Computed values

[DFT-r2SCAN] Bi2InTe4Cl (C2/m, no. 12): heat of formation = -0.42 eV atom⁻¹
[MACE-MPA-0 (machine-learned potential)] CoNiAg4 (P4/mmm, no. 123): heat of formation = 0.27 eV atom⁻¹
[MACE-MPA-0 (machine-learned potential)] BaOsRuO6 (P312): heat of formation = -1.66 eV atom⁻¹
[PET-MAD-S 1.6 (machine-learned potential)] C3Si7 (Imm2): heat of formation = 0.44 eV atom⁻¹
[mBEEF] KBC (P-6m2, no. 187): heat of formation = 0.21 eV atom⁻¹
[DFT-HSE06] Ni5Pd (R32): heat of formation = -0.15 eV atom⁻¹
[PET-MAD-S 1.6 (machine-learned potential)] WRuIr2 (Cmcm, no. 63): heat of formation = -0.34 eV atom⁻¹
[r2SCAN-L] MgCdZnSe3 (P63mc, no. 186) (remark: doubtful: it includes the strain energy of another functional's geometry): heat of formation = -0.94 eV atom⁻¹